Simulation summary

1. polycrystalline hcp Ru interconnect line with a 1 nm nonconducting liner, trench twice as deep as wide, 295 K, diffuse walls, no grain boundaries: LAK + a Boltzmann-Landauer line model (remark: not checked against measurements; some of the line model's inputs missed their lab checks; the functionals differ widely on the bulk resistivity) linear resistance (R per unit length) of the line in a 12 nm wide trench 517 Ω/μm
2. polycrystalline C11b MoSi2 interconnect line with a 2 nm nonconducting liner, trench depth = 2 × width, 295 K, diffuse wall scattering, grains as long as the line is wide: r2SCAN + a Boltzmann-Landauer line model (remark: not checked against measurements; some of the line model's inputs missed their lab checks; the grain boundaries' resistance may depend on the cell; the grain boundaries' resistance may not be converged) linear resistance (R per unit length) of the line in a 10 nm wide trench 54600 Ω/μm, linear resistance (R per unit length) of the line in a 15 nm wide trench 10700 Ω/μm, linear resistance (R per unit length) of the line in a 20 nm wide trench 3830 Ω/μm, linear resistance (R per unit length) of the line in a 50 nm wide trench 203 Ω/μm
3. polycrystalline CsCl-type RhAl interconnect line with no liner, trench depth = 2 × width, 295 K, diffuse wall scattering, grains as long as the line is wide: r2SCAN + a Boltzmann-Landauer line model (remark: not checked against measurements; some of the line model's inputs missed their lab checks; the grain boundaries' resistance may not be converged) linear resistance (R per unit length) of the line in a 8 nm wide trench 5720 Ω/μm, linear resistance (R per unit length) of the line in a 10 nm wide trench 2980 Ω/μm, linear resistance (R per unit length) of the line in a 15 nm wide trench 921 Ω/μm, linear resistance (R per unit length) of the line in a 20 nm wide trench 403 Ω/μm, linear resistance (R per unit length) of the line in a 50 nm wide trench 31.0 Ω/μm